compound & space group & system & theory & remark & result \\
\hline
hydroxylated m-ZrO$_2$($\bar{1}$11) with 4.5 bridging OH/nm² & - & reaction Hf(MeCp)2Me(OMe) → Hf(MeCp)2(OMe)* + Me* (Hf(MeCp)2Me(OMe) = methoxo(methyl)bis(methylcyclopentadienyl)hafnium), slab cell with a surface area of 1.33 nm² & rev-vdW-DF2//r2SCAN+rVV10 & r2SCAN+rVV10 missed its lab check on barriers & E$_{TS}$ relative to the separated reactants -0.19 eV \\
Cu$_2$O(100) with bridging OH at an areal density of 5.6/nm², standing in for copper's native oxide & - & tetrakis(tert-butoxo)hafnium adsorbed, supercell area 1.43 nm², p$_{gas}$ = 10 Pa & transition-state theory on optB88-vdW//r2SCAN+rVV10 & not checked against measurements; crowded by its periodic images; includes a rearrangement of the surface & log10 of the equilibrium fractional coverage by the intact molecule at 250 °C, ignoring reactions -5.7 \\
gas-phase dissociative ionization e⁻ + GaF3(PMe3) → GaF3⁺ + PMe3 + 2 e⁻ & - & - & ωB97M-V//ωB97X-D3(BJ) & not checked against measurements & 0 K thermochemical limit for the reaction 15.47 eV \\
amorphous multicomponent oxide with In, Ga and Zn cations in a mole ratio of 1:2:1 & - & In atom (neighbours O at 2.10, 2.11, 2.12, 2.16 and 2.21 Å; nearest metal Zn at 2.92 Å; 2.45 Å from the defect) at an O vacancy (charge +1; the missing O was bonded to 1 In, 2 Ga and 1 Zn; nearest metals Ga at 1.8 Å, Zn at 2.3 Å, Ga at 2.4 Å, In at 2.5 Å and Ga at 3.6 Å) & LAK on r2SCAN geometries & a learned potential made the glass; this form is never the stable one in HSE06 & s contribution to the local spin moment in the PAW sphere 0.002 electrons; p spin population ρ$_p$ inside the atom's PAW sphere 0.001 electrons; d-projected spin population within the atomic PAW sphere 0.003 electrons \\
cubic Ag & Fm$\bar{3}$m & Ga-In complex formed by replacing two Ag atoms with one Ga and one In, supercell with 108 lattice sites & RPBE on rescaled r2SCAN geometries & the same calculation in r2SCAN missed its lab check on indium's pairs in Cu and Ag & binding energy of the lowest-energy configuration found (positive = attractive) 0.015 eV \\
the reaction Sc(Me-amd)* → Sc(CH3NC(CH3)NCH2)* + H* on Al/Sc-terminated Al3Sc(111) & - & Me-amd: N,N'-dimethylacetamidinate & optB88-vdW//rev-vdW-DF2 & this method puts whole depositions too far uphill & reaction energy E$_{rxn}$, non-interacting separate adsorbates 0.08 eV \\
gas-phase reaction SeI2 + NH3 → SeI(NH2) + HI & - & - & transition-state theory on ωB97M(2)//PBE0-D3(BJ) & not checked against measurements; the barrier from the reactants' complex may be much higher & decadic logarithm of the rate per molecule (s⁻¹) at T = 200 °C with 100 Pa of the co-reactant -5.2; decadic logarithm of the rate per molecule (s⁻¹) at T = 300 °C with 100 Pa of the co-reactant -3.9; decadic logarithm of the rate per molecule (s⁻¹) at T = 400 °C with 100 Pa of the co-reactant -3.0 \\
α-quartz SiO2 & P3221 & Ge on Si's site next to interstitial K, charge +1, atom: O with 1 Si at 1.63 Å, 1 Ge at 1.75 Å and 1 K at 2.86 Å, 1.8 Å from the defect & PBEsol ΔSCF on r2SCAN geometries & such values missed their lab check & ΔE$_B$(O 1s) relative to the perfect crystal 0.77 eV \\
cubic C & Fd$\bar{3}$m & substitutional As on the C site at the Lomer dislocation core, Burgers vector 1/2⟨110⟩, line along ⟨110⟩, glide plane (001), core structure: 5/7 ring, one defect per 10.1 Å of line & r2SCAN & this method missed its lab check in Si; the crystal between the cell's cores is strongly sheared & E$_b$ to the dislocation (q = +1, E$_b$ > 0 attractive) 4.98 eV; E$_b$ to the dislocation (q = 0, E$_b$ > 0 attractive) 7.00 eV \\
gas-phase reaction GeCl4(thf) → GeCl4 + THF & - & thf: tetrahydrofuran & PBE0-D3(BJ) & a ligand is only loosely held & r(Ge-O), leaving ligand, reactant geometry 3.254 angstrom; total WMBO to the leaving ligand 0.00; Σq_Bader over the atoms of the leaving ligand, reactant state -0.01 e; D$_e$ to unrelaxed fragments 23 kJ/mol \\
N_O in amorphous In-Ga-Zn-O (In:Ga:Zn = 1:3:2) & - & where the host O had one 1.82 Å bond to Ga and three bonds to Zn of 1.99, 2.00 and 2.02 Å & HSE06 (relaxed in HSE06) & a learned potential made the glass; not checked against measurements, and a related check on crystals missed; one site in one model & trap depth E$_c$ − E$_t$ (1+/0) 1.11 eV; trap depth E$_c$ − E$_t$ (0/1-) 1.42 eV; trap level E$_t$ − E$_v$ (1+/1-) 1.56 eV; trap level E$_t$ − E$_v$ (1+/0) 1.72 eV; trap level E$_t$ − E$_v$ (0/1-) 1.41 eV \\
clean α-Al$_2$O$_3$(0001) slab & - & C atom (bonded to H, 2 C and Mg; C-C 1.40 to 1.45 Å, C-Mg 2.50 Å) of intact adsorbed MgCp2, adsorbed at a surface density of 0.73 × 10¹⁴ per cm² & HSE06 ΔSCF on r2SCAN+rVV10 geometries & its lab check passed, but had no case like this; partly dissociated, with a bond stretched by over 18% & C 1s core-level binding energy (CLBE, from the surface's pre-adsorption vacuum level, aligned to one measured peak) 288.84 eV \\
dissociation of adsorbed SiH(CH$_3$)$_3$ into adsorbed Si(CH$_3$)$_3$ and H on Si-precovered Ru(0001) (11.8 Si atoms per nm²) & - & lateral cell area: 1.02 nm² & harmonic transition-state theory on rev-vdW-DF2 & this method missed its lab check on clean surfaces' barriers; the surface itself rearranges; the layer rearranges into a lower form than its reference; counts from the reactant's rearranged layer; may be too fast, as any rise to the separated fragments isn't counted & log10 of the forward rate constant in s⁻¹ at 200 °C 9.2; log10 of the forward rate constant in s⁻¹ at 300 °C 9.6; log10 of the forward rate constant in s⁻¹ at 400 °C 9.9 \\
pristine NiAl(110) & - & O atom (bonded to 2 H, and to Al of the surface) of intact adsorbed H2O, adsorbed at a surface density of 1.08 × 10¹⁴ per cm² & RPBE ΔSCF on r2SCAN+rVV10 geometries & its lab check passed, but had no case like this & Fermi-referenced O 1s XPS binding energy calibrated to a single measured peak 534.09 eV \\
step in which adsorbed N$_2$H$_4$ and adsorbed Cl react to give adsorbed NH$_2$NH and adsorbed HCl on Ni(111) & - & - & harmonic transition-state theory on r2SCAN+rVV10//rev-vdW-DF2 & the same calculation in rev-vdW-DF2 missed its lab check on barriers; probably too high; only an estimate, as no saddle converged & log₁₀(k$_1$/s⁻¹), forward step, per site with θ = 1 for each adsorbed reactant, T = 200 °C 0.4; log₁₀(k$_1$/s⁻¹), forward step, per site with θ = 1 for each adsorbed reactant, T = 300 °C 2.8; log₁₀(k$_1$/s⁻¹), forward step, per site with θ = 1 for each adsorbed reactant, T = 400 °C 4.6; log10 of the site-normalized backward rate constant in s⁻¹ at unit coverages, 300 °C 11.6 \\
a-Si:H (10% H, H$_{12}$Si$_{108}$ cell) & - & reaction Si-H + H2 → Si-H + H2 of one molecule with one Si-H bond, at a 1.5 Å bond chosen as representative, where the Si under attack has one H neighbor at 1.50 Å and three Si at 2.33, 2.35 and 2.48 Å, and the leaving H is bound to 1 Si & transition-state theory on r2SCAN+rVV10 & not checked against measurements; a learned potential made the glass; other bonds change too; may be several orders of magnitude too high; no tunnelling or back reaction & log10 of the rate constant in s⁻¹ from the pre-reaction complex at 25 °C -24.9 \\
TiN(001)/m-HfO$_2$(010)/TiN(001) stack with 3.7 extra O atoms per nm² & - & Ti atom (bonded to 5 N at 2.03 to 2.13 Å and 1 O at 2.14 Å; bonded to the added O; 2.2 Å into the electrode from the electrode's outer plane) at interstitial O (2.3 Å into the electrode from the electrode's outer plane) in a stack & r2SCAN ΔSCF & atoms' shifts narrowly missed their lab check; one small model of the interface; includes a wider rearrangement of the stack; atoms move off their sites & XPS binding-energy shift of Ti 2p from the same atom's defect-free value 0.13 eV \\
Ca–Ag pair (neutral atoms, isolated) & - & lowest-lying state found, measured from the free-atom dissociation limit & scalar-relativistic PBE0 & not checked against measurements & interatomic potential at 2 Å 1.507 eV; interatomic potential at 2.2 Å 0.046 eV; interatomic potential at 2.4 Å -0.699 eV \\
gaseous W(CO)4(PH3) & - & name: tetracarbonyl(phosphine)tungsten & binary-encounter-Bethe (BEB) theory on Hartree-Fock orbitals with an ωB97M-V threshold & not checked against measurements; Hartree-Fock's electronic state may differ from DFT's & maximum total electron ionization cross section σ$_{max}$ 20.8 Å²; electron ionization (EI) cross-section peak energy 80 eV \\
pristine Co(0001) & - & reaction MoCl5 → MoCl5* (between the inhibitors) at a full inhibitor layer of acetic acid (bound by AcOH → C2H3O2* + ½ H2; 6.8 per nm²), less one molecule per cell,, slab cell with a surface area of 1.47 nm² & optB88-vdW//r2SCAN+rVV10 & not checked against measurements; the inhibitors move aside, over an unknown barrier; the top may be a constrained point on the way into the layer & E$_{TS}$ relative to the separated reactants -1.54 eV \\
monoclinic ZnGaInO$_4$ & P2/m & $\mathrm{Hf_{In}}$-$\mathrm{Zn_{Ga}}$, cations ordered, energetically most favourable configuration at each charge & HSEsol & not checked against measurements & relaxation volume in charge state 0 1.4 Å^3; rate of change of formation energy with (001) in-plane biaxial tensile strain at charge 0 -26 meV/%; strain derivative of the defect formation energy under uniaxial tension along [100], charge state 0 -9 meV/% \\
gaseous AsClBr & - & name: bromochloroarsenic & ωB97X-D3(BJ) & - & zero-point energy correction 0.055 eV \\
orthorhombic TiSi$_2$ & Fddd & H atoms randomly occupying interstitial sites, concentration of 2.9 per 100 host sites & PBEsol & - & typical nearest-neighbor distance d(H–H) 4.79 angstrom; typical distance d(H–Ti) to the closest Ti atom 1.82 angstrom; typical distance d(H–Si) to the closest Si atom 1.79 angstrom; typical nearest-neighbor distance d(Ti–Ti) 3.18 angstrom; typical distance d(Ti–Si) to the closest Si atom 2.53 angstrom; typical nearest-neighbor distance d(Si–Si) 2.51 angstrom \\
electron-attachment-induced fragmentation of vapor-phase SiF$_3$(OSiH$_3$) into SiF$_2$(OSiH$_3$)⁻ and neutral F & - & - & ωB97M-V//ωB97X-D3(BJ) & not checked against measurements & 0 K thermochemical limit for the reaction 4.67 eV \\